Computed values

An O atom (neighbours Ga at 1.94 Å (which has 5 O), Zn at 2.02 Å (4 O), Ga at 2.03 Å (4 O), In at 2.31 Å (4 O); 1.83 Å from the defect) at an O vacancy holding one H (charge 0; as H on metal; the missing O was bonded to 1 In and 2 Ga; nearest metals In at 1.5 Å, Ga at 1.8 Å, Zn at 2.3 Å, Ga at 2.8 Å and Zn at 3.7 Å) in a-InGaZnO (In:Ga:Zn = 1:2:1) was studied in DFT (r2SCAN) (remark: a learned potential made the glass; this form is never the stable one in HSE06), where its s-channel spin population in the atom's projector augmented-wave sphere equals 0.005 electrons and its n$_{p}$↑ − n$_{p}$↓ within the atomic PAW sphere equals 0.071 electrons.

Within HSE06 on r2SCAN geometries, an O atom (neighbours Ga at 1.86 Å (which has 3 O), Ga at 1.86 Å (5 O), Ga at 2.00 Å (6 O); 2.69 Å from the defect) at an O vacancy (charge +1; the missing O was bonded to 3 Ga; nearest metals Ga at 1.7 Å, Ga at 1.9 Å, Ga at 2.1 Å, Ga at 2.8 Å and Zn at 3.1 Å) in amorphous gallium zinc oxide with an atomic Ga:Zn ratio of 5:1 (remark: a learned potential made the glass; this form is never the stable one in HSE06) is found to have a s-channel spin population in the atom's projector augmented-wave sphere of 0.006 electrons and a n$_{p}$↑ − n$_{p}$↓ within the atomic PAW sphere of 0.032 electrons.

An In atom (neighbours O at 2.06, 2.07, 2.11 and 2.20 Å; nearest metal Zn at 3.11 Å; 2.26 Å from the defect) at an O vacancy (charge +1; the missing O was bonded to 2 In and 1 Ga; nearest metals In at 1.6 Å, In at 2.3 Å, Ga at 2.8 Å, Zn at 3.3 Å and Ga at 3.4 Å) in a-InGaZnO (In:Ga:Zn = 1:3:2) was studied in HSE06 on r2SCAN geometries (remark: a learned potential made the glass; this form is never the stable one in HSE06), where its s-channel spin population in the atom's projector augmented-wave sphere equals 0.016 electrons, its n$_{p}$↑ − n$_{p}$↓ within the atomic PAW sphere equals 0.026 electrons and its d contribution to the atomic spin moment inside the PAW sphere equals 0.009 electrons.

Within LAK on r2SCAN geometries, an O atom (neighbours Zn at 1.93 Å (which has 4 O), In at 2.04 Å (4 O), In at 2.21 Å (5 O), In at 2.30 Å (5 O); 2.46 Å from the defect) at an O vacancy (charge +1; the missing O was bonded to 2 In and 1 Ga; nearest metals In at 1.7 Å, Ga at 2.0 Å, In at 2.3 Å, In at 3.0 Å and In at 3.4 Å) in a-InGaZnO (In:Ga:Zn = 3:1:1) (remark: a learned potential made the glass; it may ionize in a larger cell; this form is never the stable one in HSE06) is found to have a s-channel spin population in the atom's projector augmented-wave sphere of 0.008 electrons and a n$_{p}$↑ − n$_{p}$↓ within the atomic PAW sphere of 0.093 electrons.

An In atom (neighbours O at 2.08, 2.09, 2.21, 2.23, 2.29 and 2.56 Å; nearest metal Zn at 2.84 Å; 5.76 Å from the defect) at an O vacancy (charge +1; the missing O was bonded to 1 In, 1 Ga and 1 Zn; nearest metals In at 2.3 Å, Zn at 2.6 Å, Zn at 2.8 Å, Ga at 2.9 Å and In at 3.1 Å) in a-InGaZnO$_{4}$ at a low density of 5.24 g/cm³ was studied in LAK on r2SCAN geometries (remark: a learned potential made the glass; it may ionize in a larger cell; this form is never the stable one in HSE06), where its s-channel spin population in the atom's projector augmented-wave sphere equals 0.002 electrons, its n$_{p}$↑ − n$_{p}$↓ within the atomic PAW sphere equals 0.000 electrons and its d contribution to the atomic spin moment inside the PAW sphere equals 0.000 electrons.

A Ga atom (neighbours O at 1.84, 1.87 and 1.98 Å; nearest metal Ga at 2.86 Å; 1.95 Å from the defect) with the most spin in its sphere at an O vacancy holding one H (charge 0; as H on metal; the missing O was bonded to 2 Ga and 1 Zn; nearest metals Ga at 1.6 Å, Ga at 2.0 Å, Zn at 2.2 Å, Ga at 3.3 Å and Ga at 3.5 Å) in amorphous gallium zinc oxide with an atomic Ga:Zn ratio of 1:1 was studied in DFT (r2SCAN) (remark: a learned potential made the glass; it may ionize in a larger cell; this form is never the stable one in HSE06), where its s-channel spin population in the atom's projector augmented-wave sphere equals 0.183 electrons, its n$_{p}$↑ − n$_{p}$↓ within the atomic PAW sphere equals 0.115 electrons and its d contribution to the atomic spin moment inside the PAW sphere equals 0.001 electrons.

An O atom (neighbours Ga at 1.84 Å (which has 4 O), In at 2.16 Å (3 O), In at 2.17 Å (5 O); 3.11 Å from the defect) at interstitial H (charge 0; as a hydroxyl; nearest metals Ga at 2.4 Å, Ga at 2.6 Å, In at 2.7 Å, In at 2.8 Å and Ga at 2.8 Å) in amorphous indium gallium oxide with an atomic In:Ga ratio of 1:1 was studied in HSE06 on r2SCAN geometries (remark: a learned potential made the glass; this form is never the stable one in HSE06), where its s-channel spin population in the atom's projector augmented-wave sphere equals 0.006 electrons and its n$_{p}$↑ − n$_{p}$↓ within the atomic PAW sphere equals 0.058 electrons.

Within LAK on r2SCAN geometries, an In atom (neighbours O at 2.15, 2.18, 2.21, 2.25, 2.25 and 2.25 Å; nearest metal Zn at 2.98 Å; 3.53 Å from the defect) at an O vacancy (charge +1; the missing O was bonded to 2 In and 2 Zn; nearest metals In at 1.8 Å, Zn at 2.0 Å, In at 2.6 Å, Zn at 3.0 Å and Zn at 3.0 Å) in amorphous indium zinc oxide with an atomic In:Zn ratio of 1:2 (remark: a learned potential made the glass; this form is never the stable one in HSE06) is found to have a s-channel spin population in the atom's projector augmented-wave sphere of -0.002 electrons, a n$_{p}$↑ − n$_{p}$↓ within the atomic PAW sphere of -0.002 electrons and a d contribution to the atomic spin moment inside the PAW sphere of -0.001 electrons.

A Zn atom (neighbours O at 1.92, 1.93, 1.98 and 2.16 Å; nearest metal Ga at 2.86 Å; 5.1 Å from the defect) at an O vacancy (charge +1; the missing O was bonded to 1 Ga and 3 Zn; nearest metals Ga at 1.6 Å, Zn at 2.3 Å, Zn at 2.4 Å, Zn at 2.5 Å and Ga at 3.5 Å) in amorphous gallium zinc oxide with an atomic Ga:Zn ratio of 1:2 was studied in HSE06 on r2SCAN geometries (remark: a learned potential made the glass; this form is never the stable one in HSE06), where its s-channel spin population in the atom's projector augmented-wave sphere equals 0.002 electrons, its n$_{p}$↑ − n$_{p}$↓ within the atomic PAW sphere equals 0.002 electrons and its d contribution to the atomic spin moment inside the PAW sphere equals 0.002 electrons.

Within HSE06 on r2SCAN geometries, an In atom (neighbours O at 2.07, 2.13, 2.14, 2.18 and 2.21 Å; nearest metal In at 3.05 Å; 4.52 Å from the defect) at an O vacancy (charge +1; the missing O was bonded to 2 In and 2 Zn; nearest metals Zn at 2.0 Å, In at 2.1 Å, In at 2.3 Å, Zn at 2.4 Å and In at 3.2 Å) in amorphous In-Ga-Zn oxide (In:Ga:Zn = 1:1:2) (remark: a learned potential made the glass; this form is never the stable one in HSE06) is found to have a s-channel spin population in the atom's projector augmented-wave sphere of 0.004 electrons, a n$_{p}$↑ − n$_{p}$↓ within the atomic PAW sphere of 0.002 electrons and a d contribution to the atomic spin moment inside the PAW sphere of 0.000 electrons.

Within DFT (r2SCAN), a Zn atom (neighbours O at 1.95, 1.96, 2.04 and 2.25 Å; nearest metal Zn at 2.64 Å; 1.75 Å from the defect) at an O vacancy (charge +1; the missing O was bonded to 2 In and 1 Zn; nearest metals Zn at 1.8 Å, In at 2.2 Å, In at 2.3 Å, Zn at 3.2 Å and Zn at 3.3 Å) in amorphous In-Zn oxide (In:Zn = 1:3) (remark: a learned potential made the glass; it may ionize in a larger cell; this form is never the stable one in HSE06) is found to have a s-channel spin population in the atom's projector augmented-wave sphere of 0.003 electrons, a n$_{p}$↑ − n$_{p}$↓ within the atomic PAW sphere of 0.007 electrons and a d contribution to the atomic spin moment inside the PAW sphere of 0.013 electrons.

Within DFT (r2SCAN), an In atom (neighbours O at 2.10, 2.11, 2.13, 2.15 and 2.22 Å; nearest metal In at 3.18 Å; 2.35 Å from the defect) at an O vacancy (charge +1; the missing O was bonded to 4 In; nearest metals In at 2.2 Å, In at 2.2 Å, In at 2.3 Å, In at 2.3 Å and In at 3.4 Å) in a-InGaZnO (In:Ga:Zn = 10:1:1) (remark: a learned potential made the glass; it may ionize in a larger cell; this form is never the stable one in HSE06) is found to have a s-channel spin population in the atom's projector augmented-wave sphere of 0.008 electrons, a n$_{p}$↑ − n$_{p}$↓ within the atomic PAW sphere of 0.005 electrons and a d contribution to the atomic spin moment inside the PAW sphere of 0.004 electrons.

An In atom (neighbours O at 2.10, 2.15, 2.16, 2.19, 2.36 and 2.36 Å; nearest metal In at 3.12 Å; 4.72 Å from the defect) at an O vacancy holding one H (charge 0; as H on metal; the missing O was bonded to 4 In; nearest metals In at 1.9 Å, In at 2.0 Å, In at 2.4 Å, In at 3.8 Å and In at 3.8 Å) in amorphous indium gallium oxide with an atomic In:Ga ratio of 3:1 was studied in DFT (r2SCAN) (remark: a learned potential made the glass; it may ionize in a larger cell; this form is never the stable one in HSE06), where its s-channel spin population in the atom's projector augmented-wave sphere equals 0.005 electrons, its n$_{p}$↑ − n$_{p}$↓ within the atomic PAW sphere equals 0.002 electrons and its d contribution to the atomic spin moment inside the PAW sphere equals 0.001 electrons.

Within DFT (r2SCAN), an O atom (neighbours Ga at 1.94 Å (which has 4 O), Ga at 2.00 Å (4 O), Ga at 2.01 Å (4 O); 1.81 Å from the defect) at an O vacancy (charge +1; the missing O was bonded to 3 Ga; nearest metals Ga at 1.8 Å, Ga at 2.0 Å, Ga at 2.2 Å, Zn at 2.9 Å and Ga at 2.9 Å) in a-InGaZnO (In:Ga:Zn = 1:4:1) (remark: a learned potential made the glass; it may ionize in a larger cell; this form is never the stable one in HSE06) is found to have a s-channel spin population in the atom's projector augmented-wave sphere of 0.012 electrons and a n$_{p}$↑ − n$_{p}$↓ within the atomic PAW sphere of 0.027 electrons.

Within LAK on r2SCAN geometries, an H atom (neighbours Zn at 1.74 Å (which has 4 O), Zn at 1.95 Å (4 O); nearest O at 2.37 and 2.44 Å) with the most spin in its sphere at interstitial H (charge 0; as H on metal; nearest metals Zn at 1.7 Å, Zn at 2.0 Å, In at 3.1 Å, Ga at 3.1 Å and Zn at 3.3 Å) in a-InGaZnO (In:Ga:Zn = 2:1:2) (remark: a learned potential made the glass; the structure isn't a minimum in HSE06; this form is never the stable one in HSE06) is found to have a s-channel spin population in the atom's projector augmented-wave sphere of 0.187 electrons.

Within DFT (r2SCAN), an In atom (neighbours O at 2.13, 2.16, 2.16, 2.19, 2.22 and 2.27 Å; nearest metal In at 3.08 Å; 3.82 Å from the defect) at an O vacancy (charge +1; the missing O was bonded to 2 In and 2 Zn; nearest metals Zn at 2.2 Å, In at 2.2 Å, In at 2.3 Å, Zn at 2.5 Å and Zn at 3.5 Å) in amorphous In-Ga-Zn oxide (In:Ga:Zn = 2:1:1) (remark: a learned potential made the glass; it may ionize in a larger cell; this form is never the stable one in HSE06) is found to have a s-channel spin population in the atom's projector augmented-wave sphere of 0.003 electrons, a n$_{p}$↑ − n$_{p}$↓ within the atomic PAW sphere of 0.000 electrons and a d contribution to the atomic spin moment inside the PAW sphere of 0.000 electrons.

Within HSE06 on r2SCAN geometries, an In atom (neighbours O at 2.07, 2.09 and 2.12 Å; nearest metal In at 3.22 Å; 1.4 Å from the defect) with the most spin in its sphere at an O vacancy (charge +1; the missing O was bonded to 1 In and 2 Zn; nearest metals In at 1.4 Å, Zn at 2.5 Å, Zn at 2.8 Å, In at 3.0 Å and Zn at 3.2 Å) in a-InGaZnO (In:Ga:Zn = 2:1:3) (remark: a learned potential made the glass; this form is never the stable one in HSE06) is found to have a s-channel spin population in the atom's projector augmented-wave sphere of 0.149 electrons, a n$_{p}$↑ − n$_{p}$↓ within the atomic PAW sphere of 0.086 electrons and a d contribution to the atomic spin moment inside the PAW sphere of 0.007 electrons.

An O atom (neighbours Ga at 1.82 Å (which has 3 O), Ga at 1.85 Å (5 O), Ga at 2.06 Å (5 O); 3.77 Å from the defect) at interstitial H (charge 0; as a hydroxyl; nearest metals Ga at 2.4 Å, Ga at 2.6 Å, Ga at 2.6 Å, Ga at 3.2 Å and Ga at 3.2 Å) in amorphous Ga2O3 was studied in LAK on r2SCAN geometries (remark: a learned potential made the glass; this form is never the stable one in HSE06), where its s-channel spin population in the atom's projector augmented-wave sphere equals 0.008 electrons and its n$_{p}$↑ − n$_{p}$↓ within the atomic PAW sphere equals 0.052 electrons.

Within DFT (r2SCAN), an O atom (neighbours Ga at 1.83 Å (which has 4 O), Zn at 1.96 Å (3 O), In at 2.08 Å (6 O); 3.22 Å from the defect) at an O vacancy (charge +1; the missing O was bonded to 1 In, 1 Ga and 2 Zn; nearest metals Zn at 1.9 Å, Zn at 1.9 Å, Ga at 2.0 Å, In at 2.4 Å and In at 3.3 Å) in amorphous In-Ga-Zn oxide (In:Ga:Zn = 2:3:1) (remark: a learned potential made the glass; the structure isn't a minimum in HSE06; this form is never the stable one in HSE06) is found to have a s-channel spin population in the atom's projector augmented-wave sphere of 0.006 electrons and a n$_{p}$↑ − n$_{p}$↓ within the atomic PAW sphere of 0.045 electrons.

An In atom (neighbours O at 2.10, 2.11, 2.18, 2.21 and 2.32 Å; nearest metal In at 3.09 Å; 2.02 Å from the defect) at an O vacancy (charge +1; the missing O was bonded to 2 In and 1 Ga; nearest metals Ga at 1.7 Å, In at 2.0 Å, In at 2.1 Å, In at 3.1 Å and Ga at 3.2 Å) in a-InGaZnO (In:Ga:Zn = 4:2:3) was studied in HSE06 on r2SCAN geometries (remark: a learned potential made the glass; this form is never the stable one in HSE06), where its s-channel spin population in the atom's projector augmented-wave sphere equals 0.024 electrons, its n$_{p}$↑ − n$_{p}$↓ within the atomic PAW sphere equals 0.026 electrons and its d contribution to the atomic spin moment inside the PAW sphere equals 0.010 electrons.

An O atom (neighbours Ga at 1.85 Å (which has 3 O), In at 2.17 Å (6 O), In at 2.22 Å (6 O); 3.18 Å from the defect) at an O vacancy (charge +1; the missing O was bonded to 2 In, 1 Ga and 1 Zn; nearest metals Ga at 1.8 Å, In at 2.2 Å, In at 2.6 Å, Zn at 2.7 Å and Ga at 3.7 Å) in a-InGaZnO (In:Ga:Zn = 3:1:2) was studied in DFT (r2SCAN) (remark: a learned potential made the glass; it may ionize in a larger cell; this form is never the stable one in HSE06), where its s-channel spin population in the atom's projector augmented-wave sphere equals 0.005 electrons and its n$_{p}$↑ − n$_{p}$↓ within the atomic PAW sphere equals 0.049 electrons.

An O atom (neighbours Zn at 1.93 Å (which has 4 O), Zn at 1.94 Å (4 O), In at 2.17 Å (5 O), In at 2.44 Å (6 O); 2.37 Å from the defect) at interstitial H (charge 0; as H on metal; nearest metals Zn at 1.8 Å, Zn at 1.8 Å, In at 2.1 Å, Zn at 2.9 Å and In at 3.5 Å) in a-InGaZnO (In:Ga:Zn = 5:1:6) was studied in LAK on r2SCAN geometries (remark: a learned potential made the glass; the structure isn't a minimum in HSE06; this form is never the stable one in HSE06), where its s-channel spin population in the atom's projector augmented-wave sphere equals 0.004 electrons and its n$_{p}$↑ − n$_{p}$↓ within the atomic PAW sphere equals 0.128 electrons.

An In atom (neighbours O at 2.10, 2.18, 2.19, 2.20, 2.24 and 2.35 Å; nearest metal In at 3.12 Å; 2.69 Å from the defect) at interstitial H (charge 0; as H on metal; nearest metals Zn at 1.8 Å, In at 2.0 Å, In at 2.7 Å, Zn at 2.9 Å and Zn at 3.6 Å) in amorphous In-Ga-Zn oxide (In:Ga:Zn = 5:1:3) was studied in DFT (r2SCAN) (remark: a learned potential made the glass; the structure isn't a minimum in HSE06; this form is never the stable one in HSE06), where its s-channel spin population in the atom's projector augmented-wave sphere equals -0.002 electrons, its n$_{p}$↑ − n$_{p}$↓ within the atomic PAW sphere equals -0.002 electrons and its d contribution to the atomic spin moment inside the PAW sphere equals 0.000 electrons.

A Ga atom (neighbours O at 1.83, 1.83 and 1.85 Å; H at 1.69 Å; nearest metal Zn at 3.02 Å; 1.69 Å from the defect) at an O vacancy holding one H (charge 0; as H on metal; the missing O was bonded to 1 Ga and 3 Zn; nearest metals Zn at 1.8 Å, Ga at 1.9 Å, Zn at 2.2 Å, Zn at 2.7 Å and Zn at 3.5 Å) in amorphous In-Ga-Zn oxide (In:Ga:Zn = 1:3:6) was studied in HSE06 on r2SCAN geometries (remark: a learned potential made the glass; it may ionize in a larger cell; this form is never the stable one in HSE06), where its s-channel spin population in the atom's projector augmented-wave sphere equals 0.015 electrons, its n$_{p}$↑ − n$_{p}$↓ within the atomic PAW sphere equals 0.025 electrons and its d contribution to the atomic spin moment inside the PAW sphere equals 0.005 electrons.